With PBEsol, we obtain for the (110) surface of BaPtPdAl2 [Cmme] (4.5 Å film) a work function φ of 2.5 eV.
Calculations on the (010) surface plane of monoclinic ordered AlAs<sub>0.6</sub>Sb<sub>0.4</sub> [Cm] (6.2 Å thick) with r2SCAN yield a specific surface energy of 0.8 J m⁻².
Calculations on Pd substituting for Ir in Y4RuIr [C2/c] (1 in 4) with r2SCAN yield an electronic density of states near the Fermi level (within about 0.4 eV) of 0.804 states/eV per atom.
With r2SCAN, we obtain for Zr substituting for Yb in YbPdTl [P31m] (1 in 9) (remark: doubtful: the average over energy may be far from the value at the Fermi level itself, and can even change the other way) an electronic density of states near the Fermi level (within about 0.4 eV) of 3.507 states/eV per atom.
Calculations on a neutral phosphorus vacancy defect (Vac<sub>P</sub>) (site 2 of 4) in trigonal ordered AlP<sub>0.5</sub>As<sub>0.5</sub> [P3m1] (64-atom supercell) with r2SCAN yield a mean outward relaxation of the nearest neighbours around the defect of -0.139 Å and a maximum host-atom displacement Δr<sub>max</sub> of 0.383 Å.
Calculations on the (010) surface of BeHgS2 [Pmn21] (7.6 Å film) with HSE06 yield a calculated energy band gap of 2.4 eV.
With r2SCAN, we obtain for a cobalt-on-bismuth substitution (Co<sub>Bi</sub>) in trirutile-type MgBi<sub>2</sub>O<sub>6</sub> (1 of 8 replaced) a total magnetization of the cell of 2 μ_B and a highest spin moment of any atom of 1.230 μ_B.
With WC, we obtain for the (100) surface plane of tetragonal LaNiBN [P4/nmm] (5.6 Å thick) (remark: doubtful) an electronic density of states near the Fermi level (within about 0.2 eV) of 0.496 states/eV per atom.